When Sc2HfVO6 [R3] is calculated with r2SCAN+U, the sizes of spin moments (with spin-orbit coupling, V) is 2.21 μB. When K4Ce3MnSe8 [R-3m] is calculated with r2SCAN+rVV10, the states at the Fermi level is 0.89 per eV per atom. When RaNi2(AsO4)2 [R-3] is calculated with r2SCAN+U, the mean electron effective mass is 0.41 m_e. We ran r²SCAN on Co2Rh3Pt2 [Cmmm] and found that its formation energy is 0.0 eV/atom.